DFT results

Ga2GeV12S24 (Imm2) | r²SCAN | total magnetic moment per atom 0.26 μB/atom
RbBeCmF6 (P21/m) | r²SCAN | F 2p electron count per atom (filled states) 5.6 | F 2p-band center vs. VBM (occupied states) -3.42 eV
CuNi3Sn2S8 (Imm2) | r²SCAN | shortest Ni–S bond length 2.26 Å | shortest Cu–S bond length 2.28 Å | shortest Sn–S bond length 2.51 Å
LaSc2In3 (P4/mmm) | r²SCAN | CIE 1976 lightness 79 | CIE a* -2 | CIELAB b* 3 | CIELAB chroma C* 4
Cr2Rh3Ir4 (C2/m) | r²SCAN | density of states at the Fermi level 0.91 per eV per atom
SrYSi4N7 (P63mc) | r2SCAN + spin-orbit coupling | Eg (r2SCAN+SOC) 3.43 eV
CsNpF5 (C2/c) | r2SCAN+U | formation energy -3.68 eV per atom
TiFe2Rh (F-43m) | r²SCAN | average Bader charge of Ti 1.41 e | average Bader charge of Fe -0.05 e | average Bader charge of Rh -1.31 e